crystal  space group  system  functional  remark  result
InF3(01-12)  -  reaction In* + 3 F* + 3 CF3COOH(g) → In vacancy + In(CF3COO)3(g) + 3 HF(g) at a top In atom (originally bonded to 6 F), 1.17 nm² cell  RPBE//r2SCAN+rVV10  r2SCAN+rVV10 missed its lab check on which materials etch  overall reaction energy per atom removed 2.60 eV
near-interface oxygen vacancy in a-HfO2/a-Al2O3  -  1.9 Å into the amorphous Al2O3 from interface 1, at a site bonded to 3 Al  DFT-HSE06  one site in one model  spin-only total magnetic moment of the supercell, charge state +1 1 μ_B; d_min(Al–Al) across the vacancy, q = +1 3.01 Å; max. Hirshfeld spin per atom (Al, q = +1) 0.34 μ_B
HfO2(001) (monoclinic, hydroxylated, bridging OH at 7.6 nm⁻²)  -  surface O atom (bonded to 2 Hf, and to Cl of the adsorbate; level with the adsorbate-free surface's top heavy atom) beside reacted ClF3 (split into ClF2 (on Hf and O) and F (on Hf)), coverage 0.95 per nm²  r2SCAN on r2SCAN+rVV10 geometries  other products may be lower; less sure, as electrons probably drifted into a level that the hole pulls down  Bader atomic charge q(O) in the core-hole final state, hole charge counted -0.56 e
cubic Y2O3  Ia-3  Ge on Y's site next to Ge on Y's site, charge +1, spin 1/2, on the Y site with 6 O at a mean 2.28 Å and the Y site with 6 O at a mean 2.28 Å, about C1 symmetry, nucleus: Y with 6 O at 2.22 to 2.48 Å, 3.69 Å from the atom with the most spin  r2SCAN on HSE06 geometries  this charge is never the stable one; the isotropic part lacks core polarization  ⁸⁹Y Fermi contact coupling a_iso -8.00 MHz; anisotropic ⁸⁹Y hyperfine parameter b (A∥ = a + 2b) -0.79 MHz
POF3 adsorbed on Pt(111)  -  -  optB88-vdW//rev-vdW-DF2  the same calculation in rev-vdW-DF2 missed its lab check on binding energies  ΔG of adsorption at 200 °C and a pressure of 10 Pa, harmonic adsorbate model 0.75 eV; ΔG of adsorption at 300 °C and a pressure of 10 Pa, harmonic adsorbate model 0.97 eV; ΔG of adsorption at 400 °C and a pressure of 10 Pa, harmonic adsorbate model 1.19 eV
aqueous reaction H2O + Sn(OH)(OSnOH) → Sn(OH)2 + Sn(OH)2  -  undissociated molecules at 1 mol/L in pure water, no explicit solvent  ωB97M-V/C-PCM//B3LYP-D4  checked against only a few measurements  reaction free energy at 25 °C 2.7 kJ mol⁻¹
tetragonal hafnium(IV) silicate  I41/amd  oxygen–hafnium divacancy, charge 0  DFT-r2SCAN  -  atoms-in-molecules (AIM) charge of one silicon atom 3.4 Å from the defect's center 3.16 e; atoms-in-molecules (AIM) charge of one oxygen atom 3.5 Å from the defect's center -1.52 e; atoms-in-molecules (AIM) charge of one hafnium atom 3.5 Å from the defect's center 2.73 e; atoms-in-molecules (AIM) charge of one hafnium atom 3.7 Å from the defect's center 2.71 e; atoms-in-molecules (AIM) charge of one oxygen atom 5.1 Å from the defect's center -1.61 e
Ga-on-Al substitution close to the Al2O3/GaN(0001) heterointerface  -  4.9 Å into the amorphous Al2O3 from interface 2, the N face, (000-1), of GaN against Al2O3, at a site bonded to 5 O  DFT-HSE06  one site in one model  spin-only total magnetic moment of the supercell, charge state -1 1 μ_B; minimum bond length at the Ga atom (Ga–O bond), charge state -1 1.873 Å; intrinsic atomic orbital (IAO) partial charge of Ga in charge state -1 0.85 e; max. Hirshfeld spin per atom (Ga, q = -1) 0.42 μ_B
cubic zirconium(III) nitride  Fm-3m  vacancy-assisted beryllium migration, on Zr's site, paired with a vacancy of Zr  RPBE on r2SCAN geometries  the same calculation in r2SCAN missed its lab check  extrinsic diffusion activation energy (fixed vacancy concentration) 2.61 eV
C diffusion along the coincidence interface of Mo(110) with N-terminated wurtzite AlN(000-1)  -  matched at 6:5 surface cells, rotated by 19.5°, AlN strained by 1.4% and -0.6%  DFT-PBEsol  the same calculation in r2SCAN missed its lab check; an idealized interface; some host atoms leave their sites in the lowest form  ΔE for moving the solute from its most stable bulk Mo site to the segregation site (negative = downhill) -1.05 eV
cubic gallium(III) antimonide  F-43m  knocked-on gallium atom, bonded to 4 Sb, 144-atom cell at 0 K, kicked along [0.34 0.92 -1], 49° from pointing at a bonded neighbour, on a line that passes 1.1 Å from the Ga atom 4.2 Å ahead, one trajectory after a recoil of 6.91 eV  r2SCAN molecular dynamics  -  displacement of the primary knock-on atom from its lattice site at 58.66 fs 2.07 Å; displacement of the primary knock-on atom from its lattice site at 88.26 fs 2.81 Å; displacement of the primary knock-on atom from its lattice site at 130.11 fs 3.53 Å; displacement of the primary knock-on atom from its lattice site at 197.61 fs 3.99 Å; displacement of the primary knock-on atom from its lattice site at 295.11 fs 4.37 Å; displacement of the primary knock-on atom from its lattice site at 437.61 fs 5.47 Å
distorted cubic TaN(100) without adsorbates  -  C atom (bonded to 3 H and Al) of intact adsorbed AlMe2(OiPr), coverage 0.65 per nm²  r2SCAN ΔSCF on r2SCAN+rVV10 geometries  not checked against measurements; the thin slab distorts; the surface is metastable, as it has a lower form; the slab is probably too thin, so it may be 0.4 eV off  initial-state part of the C 1s shift (relative to C bonded to 3 H and Al in gaseous AlMe2(OiPr), after adding the adsorbate-free surface's work function) 0.05 eV
Si(110)–SiO2 interface  -  Si atom (bonded to 1 H at 1.49 Å and 3 Si at 2.35 to 2.38 Å; 4.2 Å from the defect's centre; 0.9 Å into the Si from the interface) at interstitial H (charge +1; 0.1 Å into the amorphous SiO2 from the interface) in a stack  HSE06 ΔSCF  atoms' shifts narrowly missed their lab check; one small model of the interface; atoms move off their sites; the frozen core made Si's shifts 12% too large in test molecules  Si 2p CLS vs. the same atom with the defect absent 0.43 eV
TS for gas-phase protolytic ligand exchange between NbI5 and CH3CH(CH3)OH forming Nb(CH3CH(CH3)O)I4 with release of HI  -  singlet path  ωB97X-D3(BJ)  -  H-I distance (forming bond) 1.75 Å; Mayer bond order of the incipient H···I bond 0.70
cubic ruthenium monoaluminide  Pm-3m  vacancy-assisted chromium migration, on Al's site, paired with a vacancy of Al  DFT-r2SCAN  -  Bader charge on Cr at the saddle point 0.83 e; m_Cr at the TS 1.24 μ_B; relaxation volume ΔV_rel at the transition state 0.0 Å^3; shortest Cr–Ru separation in the transition-state geometry 2.23 Å
tetragonal Nb4N3  I4/mmm  nickel dopant on a niobium site, the lowest of the inequivalent sites  PBEsol on r2SCAN geometries  not checked against measurements  solution energy of Ni relative to bulk Ni and bulk Nb 2.63 eV